{"formula": "a single Ir adatom on Nb(110)", "xc": "RPBE", "remark": "the same calculation in r2SCAN+rVV10 missed its lab check on barriers", "hopping diffusion barrier in the easiest direction [eV]": 0.582}